Task: estimate the r2SCAN+rVV10 result for the reaction Ge-S + HCl → Ge-Cl + H-S of one molecule with one Ge-S bond in amorphous GeS2 (at one 2.27 Å bond picked as typical, with the attacked Ge bonded to 4 S, and the leaving S to 2 Ge at an angle of 82° to the bond, in the product) (remark: a learned potential made the glass).
Answer: d(Ge–S) between the attacked and leaving atoms 4.02 Å, separation between the Ge under attack and the incoming molecule's Cl 2.22 Å, distance d(Cl–H) between the molecule's Cl and the H being transferred 4.40 Å and internuclear distance r from the migrating H to the leaving-group S 1.35 Å